{"formula": "Si dangling bond (backed by two Ge and one Si) with added O near the interface of HfO2/SiO2 on Si0.75Ge0.25(001) strained to Si", "case": "0.6 Å into the Si0.75Ge0.25 from interface 4, the lower (001) face of Si0.75Ge0.25 against SiO2", "xc": "HSE06 hybrid DFT", "remark": "one site in one model; shallow levels aren't counted; a lower structure may be missing; the passivant also bonds to other atoms", "charge state stable throughout the band gap of Si₀.₇₅Ge₀.₂₅ [e]": -1}
{"formula": "Si dangling bond (backed by two O and one Si) with B in place of the Si near the interface of SiO2 on Si0.75Ge0.25(110) strained to Si", "case": "1.4 Å into the amorphous SiO2 from interface 1", "xc": "r2SCAN meta-GGA", "remark": "one site in one model; shallow levels aren't counted", "charge state stable throughout the band gap of Si₀.₇₅Ge₀.₂₅ [e]": 0.00}